Simulation summary

crystal; case; functional; remark; frequency of the c-polarised soft phonon [cm-1]; ratio of the soft-mode dielectric strength to the ionic permittivity along b; fractional soft-mode contribution to ε_ion along c
oxygen-deficient La-doped rutile TiO2 (2 Ti-site La and 1 O vacancy in 16 f.u.); lowest arrangement found, stress-free, space group P1, the ideal rutile cell's axes a ≤ b; r²SCAN+rVV10; "this method missed its lab check; the rutile cell is partly reconstructed; the rutile cell can't hold a distortion that may lower it; another form of the cell is lower in this method; the cell is polar, so this may be a frozen ferroelectric's response; undoped rutile TiO2 comes out much too soft"; 84; 0.24; 0.19